Calculated properties

K₂AuCuTe₂ [C2/m, monoclinic]; PET-OMat-S+D3(BJ) (machine-learned potential); volume: 33.8 Å³ per atom
zinc-blende indium phosphide [F4̄3m, cubic]; DFT-HSE06; calculated band gap: 1.39 eV; vs experimental value: band gap = 1.34 eV (zinc blende, 300 K)
TiPdGe [P6̄m2, hexagonal]; DFT-r2SCAN; density: 8.188 g/cm³; mean distance to the nearest neighbour: 2.604 Å; lattice constant a: 4.283 Å; lattice constant c: 2.897 Å; mean distance from the Pd site to its 3 nearest neighbours: 2.473 Å
Sn₄STe₃ [R3̄m, rhombohedral], +2% uniaxial deformation along [112̄0]; DFT-PBEsol; energy relative to the unstrained cell: 1.931 meV/atom; uniaxial stress, positive in tension: 1.074 GPa
monoclinic gallium(III) sulfide [Cc, monoclinic], ε_biax = +2.4% in the (001) plane, all other strains zero; DFT-PBEsol; energy relative to the unstrained cell: 5.117 meV/atom; mean in-plane stress, positive in tension: 1.478 GPa
Pb₃As₄ [P4̄3m, cubic]; DFT-PBEsol; bulk modulus: 28 GPa
AlInGa₂S₄Se₂ [P1, triclinic]; vdW-DF2; volume: 26.2 Å³ per atom
MoPd₃ [I4/mmm, tetragonal]; SevenNet-0 (machine-learned potential); lowest optical phonon at the zone centre (negative if imaginary): 78.95 cm⁻¹
CoSn₂ (cobalt distannide) [Fm3̄m, cubic], biaxial ε∥ = -1%, (001) plane; MACE-MPA-0 (machine-learned potential); energy relative to the unstrained cell: 2.297 meV/atom; mean in-plane stress, positive in tension: -1.914 GPa
YScV2O8 [I-4], -1.5% biaxial strain in the (001) plane; DFT (LDA); energy relative to the unstrained cell: 5.167 meV/atom; mean in-plane stress, positive in tension: -5.307 GPa
MgLu₂Zn [P4/mmm, tetragonal]; vdW-DF2; density of states within about 0.2 eV of the Fermi level: 1.021 states/eV per atom; mean Fermi velocity: 2.906 10⁵ m/s; shear modulus (Hill average): 23.35 GPa; Young's modulus (Hill average): 60.40 GPa; elastic constant C11: 69.07 GPa; elastic constant C12: 39.07 GPa
tetragonal silver indium selenide, ε_biax = +1.5% in the (110) plane, all other strains zero; r²SCANh; calculated band gap: 0.96 eV; vs experimental value: unstrained AgInSe2 (I-42d): band gap = 1.2 eV
RuTaO₄ [I4₁md, tetragonal]; SevenNet-l3i5 (machine-learned potential); lowest optical phonon at the zone centre (negative if imaginary): 105.3 cm⁻¹
MgBePb₂P₄ [I4̄, tetragonal]; PET-OMAD-S (machine-learned potential); formation energy: 0.00 eV per atom
Ru₆Zn₂SiGe₃ [I4mm, tetragonal]; DFT-PBEsol; volume: 13.2 Å³ per atom
Sn2GeSi5 [P3m1], -1.6% biaxial strain in the (0001) plane; DFT-HSE06 (remark: doubtful); calculated smallest direct gap: 0.386 eV
Pt₅Cu₄ [I4/mmm, tetragonal]; AM05; density of states within about 0.2 eV of the Fermi level: 0.964 states/eV per atom
TaNiGa [F4̄3m, cubic], biaxial ε∥ = +1%, (001) plane; B1WC; volume: 15.3 Å³ per atom
Sc₂MoN₄ [Fddd, orthorhombic]; DFT-HSE06; volume: 12.7 Å³ per atom
SrGaSb [P3m1, trigonal]; DFT-r2SCAN; electron effective mass: 0.28 electron masses
HfSnPt₂Se₈ [P2/m, monoclinic]; rVV10; volume: 24.4 Å³ per atom
Pb₃ZnSTe₂Se [Pm, monoclinic]; DFT-HSE06; calculated smallest direct gap: 1.252 eV
Zr₂CrAu [Fm3̄m, cubic], at the lattice parameters of Zr₂MoAu; DFT-PBEsol (remark: without LO-TO splitting); highest zone-center phonon: 181 cm⁻¹
Nb₈AlGaGe₂ [P422, tetragonal]; HSE12s; density of states within about 0.4 eV of the Fermi level: 0.560 states/eV per atom
Na₃NbSe₄ [I4̄3m, cubic]; TPSSh; volume: 26.0 Å³ per atom
Y₂PtCu [Amm2, orthorhombic]; DFT-PBEsol; transverse speed of sound in a polycrystal: 1.887 km/s; elastic Debye temperature: 228.4 K
GaBr₂I [P1̄, triclinic], under 4 GPa; HSE06+D3; calculated band gap: 3.41 eV
InGaNAs [P3m1]; MACE-MPA-0 (machine-learned potential); elastic constant C44: 29.31 GPa; Poisson's ratio (Hill average): 0.324; longitudinal speed of sound in a polycrystal: 4.609 km/s; transverse speed of sound in a polycrystal: 2.351 km/s; elastic Debye temperature: 290.3 K
Ta₂Nb₇ [C2/m, monoclinic]; DFT-HSE06; formation energy: 0.00 eV per atom
TiNi₂Cu [I4̄m2, tetragonal]; HSE12s; density of states within about 0.2 eV of the Fermi level: 0.270 states/eV per atom; mean Fermi velocity: 5.790 10⁵ m/s
ZrV2C [Cmcm]; r²SCAN+SOC; formation energy: -0.39 eV per atom
ScYN₂ [P3̄m1, trigonal]; DFT-PBEsol; elastic constant C44: 141.9 GPa; Poisson's ratio (Hill average): 0.203; longitudinal speed of sound in a polycrystal: 8.404 km/s; transverse speed of sound in a polycrystal: 5.129 km/s; elastic Debye temperature: 722.4 K